When Mo substituting for Cr in Ta3W4Cr in P4/mmm (1 in 4) is calculated with r²SCAN, the substitution energy is -0.65 eV.
When Li substituting for Pb in PbBiO2F in P21/m (1 in 6) is calculated with SevenNet-0 (machine-learned potential), the substitution energy is -0.68 eV.